ZnGaInO4 (space group R3m), Be_Zn, sublattice concentration 1/7 by HSE06 hybrid DFT (remark: doubtful: it includes the strain energy of another functional's geometry) => substitution energy -1.75 eV
AlIn5P4Sb2 (space group P1), As_P (site 2 of 4), sublattice concentration 1/8 by r2SCAN meta-GGA => substitution energy -0.04 eV
fct PtCo, Ta_Co, sublattice concentration 1/16 by HSE06 hybrid DFT (remark: doubtful: it includes the strain energy of another functional's geometry) => substitution energy -2.41 eV
MgCd7O8 (space group P3m1), Au substituting for Cd (site 2 of 3), 1 in 21 by SOGGA (remark: doubtful: it includes the strain energy of another functional's geometry) => substitution energy 3.15 eV
Ti2HgCl4 (space group P-1), Br substituting for Cl (site 2 of 2), 1 in 16 by rVV10 => substitution energy 0.52 eV
WBaO4 (space group P21/m), Se_O (site 2 of 3), sublattice concentration 1/16 by DFT-LDA (remark: doubtful: it includes the strain energy of another functional's geometry) => substitution energy 3.81 eV
W2SSe2Te (space group P3m1), Br_Se (site 2 of 2), sublattice concentration 1/8 by r2SCAN+D3(BJ) => substitution energy 1.50 eV
In2Ag2Se3Te (space group C2), P_Te, sublattice concentration 1/4 by DFT-LDA (remark: doubtful: it includes the strain energy of another functional's geometry) => substitution energy 0.97 eV
Ga4Al2AsSb5 (space group P3m1), Sn substituting for Sb (site 3 of 5), 1 in 20 by HSE06 hybrid DFT (remark: doubtful: it includes the strain energy of another functional's geometry) => substitution energy 1.33 eV
Cu2SrSiS4 (space group I-42m), Bi_Si, sublattice concentration 1/4 by r2SCAN meta-GGA => substitution energy 3.37 eV
Ge9Si7 (space group Cm), Al_Ge (site 8 of 9), sublattice concentration 1/18 by r2SCAN meta-GGA => substitution energy 0.57 eV
gamma-MoC (space group P-6m2), B_C, sublattice concentration 1/18 by HSE06 hybrid DFT => substitution energy 0.77 eV